DFT results

According to DFT-PBE, Al5NP4 in #44 (-1.6% [010] uniaxial strain) has a cell parameter a of 3.728 Å, a b lattice parameter of 18.56 Å, a lattice parameter c of 5.268 Å, a mass density of 2.486 g/cm³, an average distance from each atom to its closest neighbor of 2.194 Å and a shortest N nearest-neighbour distance of 1.928 Å.
At the DFT-PBEsol level, 10H-ZnS shows a cell parameter a of 3.789 Å, a lattice parameter c of 30.95 Å, a mass density of 4.205 g/cm³, an average distance from each atom to its closest neighbor of 2.320 Å and a minimum nearest-neighbour distance for Zn of 2.320 Å. Measurements on it find a = 3.824, c = 31.2 Å (wurtzite 10H). Measurements on ZnS (wurtzite, P63mc) find a density of 4.102 g/cm³.
According to PBE+U, K3CrV2O8 in #164 has a cell parameter a of 5.728 Å and a lattice parameter c of 7.543 Å.
At the DFT-PBEsol level, La4B2N5 in #12 shows a cell parameter a of 12.53 Å, a b lattice parameter of 3.640 Å, a lattice parameter c of 9.090 Å, a mass density of 6.721 g/cm³, an average distance from each atom to its closest neighbor of 1.939 Å and a ∠(a, c) of the conventional cell of 129.5 degrees.
According to PBE+D3(BJ), InS in #12 has a cell parameter a of 11.69 Å, a b lattice parameter of 3.973 Å, a lattice parameter c of 4.240 Å, a mass density of 5.305 g/cm³, an average distance from each atom to its closest neighbor of 2.553 Å and a ∠(a, c) of the conventional cell of 110.9 degrees. When InS (Pnnm) is measured, the density is 5.18 g/cm³.
According to DFT-PBEsol, V2O5 in I4/mmm has a cell parameter a of 4.934 Å, a lattice parameter c of 8.749 Å, a mass density of 2.836 g/cm³, an average distance from each atom to its closest neighbor of 1.776 Å, a shortest V nearest-neighbour distance of 1.745 Å and a longest V–X distance (X = first-shell neighbor) of 1.800 Å. Experiment gives V2O5 (Pmmn) a density of 3.4 g/cm³ (given as relative density).
According to DFT-PBEsol, Ti2HfO5 in Cm (+1.2% biaxial strain in the (001) plane) has a cell parameter a of 9.927 Å, a b lattice parameter of 4.000 Å, a lattice parameter c of 9.467 Å, a mass density of 6.262 g/cm³, an average distance from each atom to its closest neighbor of 1.983 Å and a shortest O nearest-neighbour distance of 1.849 Å.
At the DFT (LDA) level, NbW2Mo3 in #12 (-0.8% equibiaxial strain in (001)) shows a cell parameter a of 9.861 Å, a b lattice parameter of 3.112 Å, a lattice parameter c of 6.309 Å, a mass density of 13.52 g/cm³, an average distance from each atom to its closest neighbor of 2.694 Å and a shortest Mo nearest-neighbour distance of 2.681 Å.